Q: What does r2SCAN on r2SCAN+rVV10 geometries give for a C atom (bonded to 2 H, C and S) of intact adsorbed EtSH on amorphous HfO$_{2}$ surface at a coverage of 6.7 F atoms per nm² (adsorbed at a surface density of 0.84 × 10¹⁴ per cm²) (remark: one small patch, and a learned potential made the glass; the surface is metastable, as it has a lower form)?
A: The Bader charge of C (ground state) is -0.07 e, the Bader charge of C (with the core hole, counting its charge) is -1.07 e and the adsorbate's gain of Bader electrons with the core hole (which overstates the charge transfer) is 0.10.

Q: What does r2SCAN on r2SCAN+rVV10 geometries give for a C atom (in C2H2; bonded to H and C, and to Ge of the surface) of reacted C2H2 (inserted into a surface Ge-Si bond) on Si0.5Ge0.5(100)-(2×1), with one H on each dimer atom (coverage 0.82 per nm²) (remark: one random arrangement of the alloy; other products may be lower)?
A: The Bader charge of C (ground state) is -0.38 e.

Task: estimate the r2SCAN on r2SCAN+rVV10 geometries result for a C atom (bonded to 3 H and N; one of 2 alike) of intact adsorbed SiH3(NMe2) on O(2×1)/Mo(110) with threefold-hollow adsorption at θ_O = 0.5 (adsorbed at a surface density of 0.89 × 10¹⁴ per cm²) (remark: at best metastable, as a reacted form is lower; the hole is probably overscreened in this small cell).
Answer: Bader charge of C (with the core hole, counting its charge) -0.75 e and adsorbate's gain of Bader electrons with the core hole (which overstates the charge transfer) 0.31

Task: estimate the r2SCAN on r2SCAN+rVV10 geometries result for a C atom (bonded to 3 H, and to Si of the surface) of intact adsorbed GaMe3 on bare β-Si$_{3}$N$_{4}$ (10$\bar{1}$0) surface (adsorbed at a surface density of 0.76 × 10¹⁴ per cm²) (remark: partly dissociated, with a bond stretched by over 18%; at best metastable, as a reacted form is lower; less sure, as electrons probably drifted into a level that the hole pulls down).
Answer: Bader charge of C (with the core hole, counting its charge) -1.41 e and adsorbate's gain of Bader electrons with the core hole (which overstates the charge transfer) 0.31

Q: What does r2SCAN give for substitutional C on the N site at the coherent (111) twin boundary with the mirror plane on the cation layer in cubic HfN in Fm$\bar{3}$m, No. 225?
A: The Bader charge of C (on the site nearest the fault plane) is -2.24 e, the distance from C to its nearest atom (on the site nearest the fault plane) is 2.213 Å, the Bader charge of C (far from the fault) is -2.32 e, the distance from C to its nearest atom (far from the fault) is 2.239 Å and the relaxation volume (far from the fault) is 1.8 Å³.

Q: What does r2SCAN on r2SCAN+rVV10 geometries give for a C atom (bonded to 3 H and N; C-N 1.47 Å; one of 2 alike) of intact adsorbed Zr(NMe2)4 on Si(100)-(2×1) with the dangling bond of every dimer atom saturated by one F (adsorbed at a surface density of 0.85 × 10¹⁴ per cm²) (remark: at best metastable, as a reacted form is lower)?
A: The Bader charge of C (ground state) is 0.27 e, the Bader charge of C (with the core hole, counting its charge) is -0.77 e, the adsorbate's gain of Bader electrons with the core hole (which overstates the charge transfer) is 0.15 and the range of the initial-state C 1s shifts over the like atoms (highest less lowest) is 0.33 eV.

Q: What does r2SCAN on r2SCAN+rVV10 geometries give for a C atom (in C5H7O2; bonded to 3 H and C; one of 2 alike) of reacted acetylacetone (enol) (split into C5H7O2 (on La) and H (on O)) on clean hexagonal La$_{2}$O$_{3}$(0001) (adsorbed at a surface density of 0.83 × 10¹⁴ per cm²) (remark: other products may be lower)?
A: The Bader charge of C (ground state) is -0.04 e and the range of the initial-state C 1s shifts over the like atoms (highest less lowest) is 0.06 eV.

Task: estimate the r2SCAN on r2SCAN+rVV10 geometries result for a C atom (bonded to H, N and 2 C; one of 2 alike) of intact adsorbed SiH3(NiPr2) on bare Ge(100) in the p(2×2) buckled-dimer reconstruction (adsorbed at a surface density of 0.78 × 10¹⁴ per cm²).
Answer: Bader charge of C (ground state) 0.39 e, Bader charge of C (with the core hole, counting its charge) -0.73 e and adsorbate's gain of Bader electrons with the core hole (which overstates the charge transfer) 0.16

Task: estimate the r2SCAN result for the V_Si–C complex in orthorhombic ZrSi$_{2}$ in Cmcm, No. 63 (most stable of the nonequivalent Si vacancy sites, C neighboring 2 Si).
Answer: Bader charge of C -2.05 e and Bader volume of C 16.1 Å³

Q: What does r2SCAN on r2SCAN+rVV10 geometries give for a C atom (in a molecule with no bond to the surface; bonded to 3 H and Al; one of 2 alike) of intact adsorbed AlMe2(OiPr) on Ru(0001) slab with H adatoms in threefold fcc sites at full monolayer coverage (adsorbed at a surface density of 0.99 × 10¹⁴ per cm²) (remark: at best metastable, as a reacted form is lower)?
A: The Bader charge of C (ground state) is -0.77 e, the Bader charge of C (with the core hole, counting its charge) is -1.38 e, the adsorbate's gain of Bader electrons with the core hole (which overstates the charge transfer) is 0.24 and the range of the initial-state C 1s shifts over the like atoms (highest less lowest) is 0.10 eV.

Task: estimate the r2SCAN on r2SCAN+rVV10 geometries result for a C atom (bonded to H, 2 C and Ru, and to W of the surface; one of 2 alike) of intact adsorbed RuCp2 on bare (110)-oriented tungsten surface (adsorbed at a surface density of 0.88 × 10¹⁴ per cm²) (remark: partly dissociated, with a bond stretched by over 18%).
Answer: Bader charge of C (ground state) -0.31 e, Bader charge of C (with the core hole, counting its charge) -1.08 e, adsorbate's gain of Bader electrons with the core hole (which overstates the charge transfer) 0.89 and range of the initial-state C 1s shifts over the like atoms (highest less lowest) 0.07 eV

Q: What does r2SCAN on r2SCAN+rVV10 geometries give for a C atom (in C8H13Pt; bonded to 3 H and Pt; one of 2 alike) of reacted Pt(MeCp)Me3 (split into C8H13Pt (on Ga and N) and CH3 (on Ga)) on clean GaN(10$\bar{1}$0) (adsorbed at a surface density of 1.01 × 10¹⁴ per cm²) (remark: other products may be lower)?
A: The Bader charge of C (ground state) is -0.14 e, the Bader charge of C (with the core hole, counting its charge) is -1.06 e, the adsorbate's gain of Bader electrons with the core hole (which overstates the charge transfer) is 0.32 and the range of the initial-state C 1s shifts over the like atoms (highest less lowest) is 0.13 eV.